DFT results

Formula  System  Method  Remark  C_Q(⁷⁵As) [MHz]  Atomic spin population (Voronoi partitioning) [electrons]
ZB gallium monoarsenide  H interstitial complexed with a vacancy on the As sublattice, charge -1, spin 1/2, about C1 symmetry, nucleus: As with 4 Ga at 2.44 to 2.48 Å, 2.48 Å from the atom with the most spin  DD-PBE0 on HSE06 geometries  this charge is never the stable one  21.7  0.057